Calculated properties

Q: What does DFT (r2SCAN) give for BaY₂NiO₅(100) surface (Immm, orthorhombic) (thickness t = 7.5 Å) (remark: not the ground state; doubtful: two programs disagree under PBEsol)?
A: The ionization potential is 3.72 eV.

Q: What does DFT (r2SCAN) give for LaTeO₄F(010) surface (C2/m, monoclinic) (thickness t = 7.6 Å)?
A: The ionization potential is 7.69 eV.

Q: What does optPBE-vdW give for a slab cut parallel to the (11-20) plane of CuIrS₂ (thickness t ≈ 14 Å (ordered-cell indices), Rh substitution at the outermost Ir sites)?
A: The ionization potential is 5.43 eV.

Q: What does PBEsol+D3(BJ) give for the (101) facet of CuAlSe₂ (copper aluminum selenide) (P4₂/m, tetragonal) (thickness t = 8.3 Å)?
A: The ionization potential is 5.75 eV.